{"compound": "MgIn6Br8", "space_group": "R-3", "method": "r2SCAN+rVV10", "In quadrupolar coupling constant CQ (absolute value) [MHz]": 79.5, "position of the highest-frequency peak in the indium NQR spectrum [MHz]": 13.0}
{"compound": "BaPd2InGe", "space_group": "P4/nmm", "method": "r²SCAN", "Ba-site Vzz [×10²¹ V/m²]": 1.96, "asymmetry parameter of the electric field gradient at Ba": 0.00, "Ba quadrupolar coupling constant CQ (absolute value) [MHz]": 11.2, "position of the highest-frequency peak in the barium NQR spectrum [MHz]": 5.59, "In-site Vzz [×10²¹ V/m²]": -4.54, "asymmetry parameter of the electric field gradient at In": 0.00}
{"compound": "Y3Sc4", "space_group": "Immm", "method": "r²SCAN", "atomic volume [A^3/atom]": 28.6}
{"compound": "K2Ti8O17", "space_group": "C2/m", "method": "r²SCAN", "enthalpy of formation [eV atom⁻¹]": -3.21}